According to r2SCAN+rVV10 with HSE06 band edges, an antimony atom occupying a tellurium lattice site (Sb_{Te}) in Te2O3F2 (space group P-1, No. 2) (Wyckoff 2i, at 0.36 0.03 0.76 in direct coordinates) (remark: further charges may be stable) has a (+1/-1) CTL above the VBM of 1.63 eV and a (+1/-1) CTL below the CBM of 3.03 eV. According to r2SCAN with HSE06 band edges, a chlorine atom occupying a sulfur lattice site (Cl_{S}) in 15R-ZnS (space group R3m, No. 160) (3a site at (0, 0, 0.58)) has a (+1/-1) CTL above the VBM of 3.28 eV and a (+1/-1) CTL below the CBM of 0.15 eV. According to r2SCAN+U, a (110)-oriented surface of Mg3Fe2O7 (space group Cmc2_1, No. 36) (terminated by O over Mg and O, from the bulk band edges) has an electron affinity χ of 5.53 eV. At the r2SCAN with HSE06 band edges level, a nitrogen atom occupying an oxygen lattice site (N_{O}) in Sr2Bi2O2S3 (space group C2/m, No. 12) shows a no. of unpaired e⁻ (charge +3) of 0.00, a no. of unpaired e⁻ (charge 0) of 1 and a no. of unpaired e⁻ (charge -1) of 0.00. At the hybrid DFT (HSE06) level, a (0001)-oriented surface of CaCrTeO6 (space group P-31c, No. 163) (terminated by a half-occupied layer of Ca over 3 O, from the bulk band edges) shows an electron affinity χ of 3.13 eV. At the r2SCAN with HSE06 band edges level, a europium atom occupying a lithium lattice site (Eu_{Li}) in Li4GeO4 (space group Cmcm, No. 63) (8g site at (0.15, 0.27, 0.25), under growth conditions most favorable to the defect) shows a formation energy (charge +2, Fermi level at VBM) of -3.56 eV, a formation energy (charge +1, Fermi level at VBM) of -1.22 eV, a formation energy (charge 0, Fermi level at VBM) of 4.09 eV, a formation energy (charge -1, Fermi level at VBM) of 8.45 eV, a formation energy (charge -2, Fermi level at VBM) of 14.74 eV and a formation energy (charge -3, Fermi level at VBM) of 21.06 eV. At the hybrid DFT (HSE06) level, Y vacancy in YSc3O6 (space group P21/m) shows a (+1/-1) CTL above the VBM of 0.77 eV, a (+1/-1) CTL below the CBM of 3.49 eV, a (-1/-2) CTL above the VBM of 0.95 eV, a (-1/-2) CTL below the CBM of 3.32 eV, a (-2/-3) CTL above the VBM of 1.30 eV and a (-2/-3) CTL below the CBM of 2.97 eV. According to hybrid DFT (HSE06), a fluorine atom occupying an oxygen lattice site (F_{O}) in α-PbO (space group P4/nmm, No. 129) (remark: further charges may be stable) has a (+1/0) CTL above the VBM of 1.94 eV and a (+1/0) CTL below the CBM of 0.02 eV. At the r2SCAN with HSE06 band edges level, a hafnium monovacancy (V_{Hf}) in half-Heusler HfNiSn (space group F-43m, No. 216) (optimal growth conditions for forming the defect) (remark: further charges may be stable) shows a formation energy (charge 0, Fermi level at VBM) of 3.23 eV, a formation energy (charge -1, Fermi level at VBM) of 3.30 eV and a formation energy (charge -2, Fermi level at VBM) of 3.73 eV. According to DFT (r2SCAN), the (110) surface of ZnBe3Se4 (space group P-43m) (ending in ZnBeSe2 over Se, from the bulk band edges) has an ionization potential (IP) of 6.01 eV. According to r2SCAN+rVV10 with HSE06 band edges, a nitrogen atom occupying a sulfur lattice site (N_{S}) in Sr6SeS5 (space group C2/m, No. 12) (Wyckoff site 4h, x = 0, y = 0.17, z = 0.5) has a no. of unpaired e⁻ (charge +2) of 1, a no. of unpaired e⁻ (charge +1) of 2, a no. of unpaired e⁻ (charge 0) of 1 and a no. of unpaired e⁻ (charge -1) of 0.00. At the hybrid DFT (HSE06) level, a (110)-oriented surface of GaCrSnO6 (space group P4_2nm, No. 102) (terminated by O over 2 O, from the bulk band edges) shows an electron affinity χ of 5.62 eV. According to r2SCAN+rVV10 with HSE06 band edges, a selenium-on-bismuth antisite (Se_{Bi}) in orthorhombic Bi2Se3 (space group Pnma, No. 62) (4c site (0.01, 0.25, 0.17), most favorable growth conditions for this defect) has a formation energy (charge +1, Fermi level at VBM) of 0.12 eV, a formation energy (charge 0, Fermi level at VBM) of 1.03 eV and a formation energy (charge -1, Fermi level at VBM) of 1.41 eV. According to r2SCAN with HSE06 band edges, GeSi2O6 (space group C2/c, No. 15) (remark: only lower bounds) has a p-type Fermi-level pinning energy relative to the valence band maximum of 0.75 eV and an n-type doping limit (E_CBM − EF) of 0.37 eV. At the DFT (r2SCAN) level, a (210)-oriented surface of rock-salt AlN (terminated by AlN over AlN, from the bulk band edges) shows an ionization potential (IP) of 5.21 eV. In the lab, AlN (P63mc) shows an ionisation energy of 9.5 eV (air-exposed epitaxial film, unchanged after sputter and anneal, synchrotron ARUPS). At the DFT (r2SCAN) level, a (100)-oriented surface of Fe5Co6Al (space group Immm, No. 71) (terminated by Fe5Co6Al over Fe5Co6Al) shows an E_vac − EF of 4.87 eV. At the DFT (r2SCAN) level, the (110) surface of YNiB4 (space group I4/mmm) (ending in half a plane of B over Ni) shows an E_vac − EF of 4.84 eV. At the hybrid DFT (HSE06) level, an aluminum atom occupying a zinc lattice site (Al_{Zn}) in ZnSc2S4 thiospinel shows a (+1/0) CTL above the VBM of 1.55 eV and a (+1/0) CTL below the CBM of 0.02 eV. According to DFT (r2SCAN), the (121) surface of SrAu2O4 (space group I41/a) (ending in O over O and Sr) has an E_vac − EF of 5.45 eV. According to r2SCAN with HSE06 band edges, a ruthenium atom occupying a germanium lattice site (Ru_{Ge}) in zinc-blende Ge0.5Si0.5 (optimal growth conditions for forming the defect) (remark: further charges may be stable) has a formation energy ΔEf with the Fermi level at the center of the bandgap of 2.44 eV. At the hybrid DFT (HSE06) level, S vacancy in SbPS4 (space group P-1) (site 2i at 0.2 0.87 0.75) (remark: further charges may be stable) shows a (+2/0) CTL above the VBM of 0.59 eV, a (+2/0) CTL below the CBM of 2.15 eV, a (0/-1) CTL above the VBM of 2.26 eV, a (0/-1) CTL below the CBM of 0.48 eV, a (-1/-2) CTL above the VBM of 2.63 eV and a (-1/-2) CTL below the CBM of 0.12 eV. According to DFT (r2SCAN), the (010) surface of Sc8RhPd2 (space group C2/m) (ending in Sc8RhPd2 over Sc8RhPd2) has a surface energy σ of 1.40 J m-2. According to r2SCAN+rVV10, a (001)-oriented surface of ordered Mg0.5Zn0.5Se (space group P-4m2, No. 115) (terminated by a half-occupied layer of Zn over Se, from the bulk band edges) has an ionization potential (IP) of 6.15 eV. According to DFT (r2SCAN), the (0001) surface of hexagonal WSi2 (space group P6222) (ending in WSi2 over WSi2) has a surface energy σ of 2.02 J m-2. According to DFT (r2SCAN), a neutral gold monovacancy (V_{Au}) in SrAu3Al2 (space group Pnma, No. 62) (Wyckoff position 4c at (0.28, 0.25, 0.85), Au-rich limit) has a ΔEf without atomic relaxation of 1.66 eV. According to r2SCAN+rVV10 with HSE06 band edges, interstitial F in Ca2BiF (space group P21/c) (in the growth that favours it most) (remark: further charges may be stable) has a formation energy ΔEf with the Fermi level at the center of the bandgap of 0.97 eV. At the r2SCAN+rVV10 level, a (11-20)-oriented surface of ordered CdSe0.25S0.75 (space group R3m, No. 160) (terminated by Cd4SeS3 over Cd4SeS3) shows a calculated surface gap of 1.16 eV. According to hybrid DFT (HSE06), the (110) surface of Ag3SbO4 (space group P4122) (ending in AgO over SbO2, from the bulk band edges) has an electron affinity χ of 5.15 eV. According to hybrid DFT (HSE06), a (101)-oriented surface of BeGeSb2 (space group I-42d, No. 122) (terminated by a half-occupied layer of Sb over Be, from the bulk band edges) has an electron affinity χ of 3.92 eV. At the DFT (r2SCAN) level, Ti5TaO12 (space group C2/m) shows a mean atomic volume of 10.7 Å³ per atom. At the r2SCAN with HSE06 band edges level, interstitial Li in Cu3PSe4 (space group I-42m) (in the growth that favours it most) (remark: further charges may be stable) shows a formation energy ΔEf with the Fermi level at the center of the bandgap of 1.25 eV. At the DFT (r2SCAN) level, Cu and Sn on each other's sites in ZrCuSn (space group Pnma) (charge: 0) shows a formation energy of a pair of neighbouring anti-site defects of 1.65 eV.